Simulation summary

PBEsol gives a neutral Zn-on-Sn antisite in BaSrZn2SiSn (P3m1) (24-atom cell) a density of states within about 0.4 eV of the Fermi level of 0.424 states/eV per atom. GFN1-xTB (tight binding) predicts that WMo2SnS8 (P3m1) (remark: doubtful: it relaxed to a cell whose proportions differ from the given one's by over 8%) has a density of states within about 0.4 eV of the Fermi level of 0.039 states/eV per atom. BEEF-vdW gives a B_N center in Ba2CoAgN (P4/mmm) (1-in-6 replacement) a density of states within about 0.4 eV of the Fermi level of 0.574 states/eV per atom. LDA gives Ti5C4O (R-3m) a density of states within about 0.4 eV of the Fermi level of 0.387 states/eV per atom. HSE06 gives a Sn_In center (next to 4 In, 4 Mg and 4 Y) in Mg2YIn3 (C2/m) (1-in-18 replacement) a density of states within about 0.4 eV of the Fermi level of 0.340 states/eV per atom. r2SCAN gives Gd2CuPtAl8Ge4 (C2/m) a density of states within about 0.4 eV of the Fermi level of 0.179 states/eV per atom, a spin polarisation near the Fermi level of 10.47 %, a largest spin moment on one atom of 7.108 μB and an energy of mixing from GdPtAl4Ge2 and GdCuAl4Ge2 in the R-3m structure of -3.650 meV/atom. PBEsol predicts that PdSn4 (C2/m) has a density of states within about 0.4 eV of the Fermi level of 0.456 states/eV per atom. r2SCAN predicts that Sc3HfZr2Ru3Ir3 (Imm2) has a density of states within about 0.4 eV of the Fermi level of 0.300 states/eV per atom, a shear modulus (Hill average) of 91.43 GPa, a Young's modulus (Hill average) of 236.3 GPa, an energy of mixing from ScZrRuIr and ScHfRuIr in the F-43m structure of 0.647 meV/atom, a Poisson's ratio (Hill average) of 0.292 and a longitudinal speed of sound in a polycrystal of 5.260 km/s. HSE12s gives Zn substituting for Hg in RhHg2 (P4/mmm) (1 in 16) a density of states within about 0.4 eV of the Fermi level of 0.278 states/eV per atom. PBEsol predicts that a V_La (q = 0) center in MgLaPd2 (R-3m) (64-site supercell) has a density of states within about 0.4 eV of the Fermi level of 0.468 states/eV per atom. HSE06 predicts that a H_i (q = 0) center in ZrTi2MoN2 (P2/m) (24-site supercell) has a density of states within about 0.4 eV of the Fermi level of 0.302 states/eV per atom. SCAN+rVV10 gives In2CAt2 (P-3m1) a density of states within about 0.4 eV of the Fermi level of 0.330 states/eV per atom. r2SCAN predicts that Hf substituting for Zr in ZrTiVN3 (P3m1) (1 in 4) (remark: doubtful: the cells may differ in a second way, such as a distortion that only some of them made, so their differences needn't come from the stated change) has a density of states within about 0.4 eV of the Fermi level of 0.490 states/eV per atom. vdW-DF-cx gives Br substituting for Te in Y5Ni2Te (Fmmm) (1 in 4) a density of states within about 0.4 eV of the Fermi level of 0.999 states/eV per atom. HSE06 gives Sc8Ag3AuHg2Al2 (Cm) a density of states within about 0.4 eV of the Fermi level of 0.523 states/eV per atom and an energy of mixing from Sc4Ag2HgAl and Sc4Au2HgAl in the R-3m structure of -1.724 meV/atom. r2SCAN predicts that Sr4MgIn3 (R-3m) has a density of states within about 0.4 eV of the Fermi level of 0.572 states/eV per atom, a shear modulus (Hill average) of 18.81 GPa, a Young's modulus (Hill average) of 46.20 GPa, an elastic constant C11 of 61.60 GPa, an elastic constant C12 of 15.55 GPa and an elastic constant C13 of 7.91 GPa. PBEsol gives Al substituting for Si (5-fold site) in GdCoSi3 (I4mm) (1 in 15) a density of states within about 0.4 eV of the Fermi level of 0.367 states/eV per atom, a spin polarisation near the Fermi level of -15.07 %, a net spin moment of the cell of 34.31 μB and a largest spin moment on one atom of 6.923 μB. vdW-DF-cx predicts that a V_La (q = 0) center in La2NiIn10 (I4/mmm) (26-site supercell) (remark: doubtful) has a density of states within about 0.4 eV of the Fermi level of 0.352 states/eV per atom. PBEsol predicts that a neutral S vacancy (next to 3 Cr and 1 Ga) in Cr4NiGaS8 (I-4m2) (28-atom cell) has a density of states within about 0.4 eV of the Fermi level of 0.420 states/eV per atom, a spin polarisation near the Fermi level of 56.35 %, a net spin moment of the cell of 21.52 μB and a largest spin moment on one atom of 2.669 μB. r2SCAN gives a Sc_Fe (q = 0) center in Sc2Mn3Fe (P63/mmc) (36-site supercell) a density of states within about 0.4 eV of the Fermi level of 0.966 states/eV per atom, a spin polarisation near the Fermi level of -9.17 %, a net spin moment of the cell of 18.13 μB and a largest spin moment on one atom of 2.348 μB. AM05 predicts that Hf3Ni2Si2Ge2 (Cm) has a density of states within about 0.4 eV of the Fermi level of 0.392 states/eV per atom. PBEsol predicts that a Ga_Al center (site 4 of 6) in RhCo2Ni3Al6 (P4mm) (1-in-24 replacement) has a density of states within about 0.4 eV of the Fermi level of 0.464 states/eV per atom, a spin polarisation near the Fermi level of 2.92 % and a largest spin moment on one atom of 0.154 μB. GAM gives Nb substituting for Zr in ZrWO4 (I41/amd) (1 in 4) a density of states within about 0.4 eV of the Fermi level of 0.870 states/eV per atom. BEEF-vdW predicts that a V_Mn (q = 0) center (site 2 of 2) in Mn2FeCo (I-4m2) (32-site supercell) (remark: doubtful) has a density of states within about 0.4 eV of the Fermi level of 1.169 states/eV per atom, a spin polarisation near the Fermi level of 6.38 %, a net spin moment of the cell of 8.956 μB and a largest spin moment on one atom of 2.050 μB.